First-principles data

Compound & Space group & System & Theory & E_form [eV] \\
\hline
Cu2Ga2S3Te & No. 5 & neutral sulfur vacancy (V_S), S-rich & r2SCAN+rVV10 & 2.68 \\